DFT results

Al<sub>3</sub>W<sub>2</sub>V (space group P4/mmm) by HSE06 (remark: doubtful: the cell isn't fully relaxed) -> volume per atom 14.7 Å^3/atom
CaMgZnAl (space group F-43m), external pressure of 1.5 GPa by r2SCAN+D4 -> electronic density of states near the Fermi level (within about 0.2 eV) 0.270 states/eV per atom, average Fermi velocity 10.09 10⁵ m/s
FeCd<sub>2</sub>Ag (space group P4/mmm), (001) plane strained biaxially by +3% by PBEsol -> net magnetic moment μ 0.63 Bohr magnetons per atom
YZr<sub>2</sub>Ni<sub>2</sub> (space group I4/mmm) by N12 -> calculated E<sub>gap</sub> 0.00 eV
ZrVNb<sub>2</sub>N<sub>4</sub> (space group Pmm2), using the ZrTaNb<sub>2</sub>N<sub>4</sub> cell parameters by LAK -> electronic density of states near the Fermi level (within about 0.2 eV) 0.465 states/eV per atom
Al<sub>4</sub>SbBi<sub>3</sub> (space group P-43m) by HSE06 (remark: without LO-TO splitting) -> ω<sub>max</sub>(Γ) 329 cm^-1
In2TeS (space group Pmn21), +2% uniaxial strain along [001], other dimensions held by B3LYP -> calculated direct band gap 2.265 eV
ordered Hf<sub>0.75</sub>Zr<sub>0.25</sub>N (space group Cmmm) by PBEsol -> lowest zone-center optical phonon frequency (negative if imaginary) 119.1 cm^-1, electron-phonon coupling constant λ 0.692, electron MFP at room temperature 5.889 nm
Ba2IrNiO6 (space group Fm-3m) by HSE06 -> lowest zone-center optical phonon frequency (negative if imaginary) 121.0 cm^-1
Ba<sub>3</sub>MgO (space group Pm-3m) by AM05 -> volume per atom 33.5 Å^3/atom
PtSnTe<sub>3</sub>S (space group P3m1) by HSE06+D3(BJ) (remark: without LO-TO splitting) -> ω<sub>max</sub>(Γ) 251 cm^-1
AuSn<sub>2</sub>In (space group P4/mmm) by PET-MAD-S 1.6 (machine-learned potential) -> lowest zone-center optical phonon frequency (negative if imaginary) -31.18 cm^-1
BeZn<sub>2</sub>S<sub>2</sub>Se (space group I-4m2) by PBEsol -> elastic Debye temperature θ<sub>D</sub> 376.7 K
RhClI<sub>2</sub> (space group C2/m) by r2SCAN+D3(BJ) -> hole effective mass (harmonic mean over directions) 1.537 m_e
Cs<sub>2</sub>TiBr<sub>5</sub>I (space group I4mm) by optPBE-vdW -> volume per atom 36.9 Å^3/atom
MoSbAs (space group Cmc2<sub>1</sub>) by r2SCAN+rVV10 -> volume per atom 19.3 Å^3/atom
Ba<sub>4</sub>PbTe<sub>5</sub> (space group I4/mmm) by PBEsol -> elastic Debye temperature θ<sub>D</sub> 170.7 K
LiCaAs (space group P-6m2) by RPA@r2SCAN -> ΔH<sub>f</sub> -1.02 eV/atom
ordered ScZr<sub>0.5</sub>Ti<sub>0.5</sub>Ag<sub>4</sub> (space group I4/mmm) by HSEsol -> net magnetic moment μ 0.10 Bohr magnetons per atom
LaTi2InC (space group P4/mmm) by WC -> net magnetic moment μ 0.12 Bohr magnetons per atom
VSn3 (space group I4/mmm) by HSE06 -> ΔH<sub>f</sub> 0.14 eV/atom
Li<sub>2</sub>NaTaS<sub>4</sub> (space group P-42m), (001) plane strained biaxially by +3% by MACE-MPA-0 (machine-learned potential) -> strain energy E<sub>s</sub> 6.271 meV atom⁻¹, mean biaxial stress (tension positive) 1.006 GPa
Ca<sub>2</sub>PtPd (space group Fm-3m) by HSE06 -> calculated E<sub>gap</sub> 0.00 eV
La<sub>2</sub>AsTe (space group P4/mmm) by r²SCAN -> lowest zone-center optical phonon frequency (negative if imaginary) 63.77 cm^-1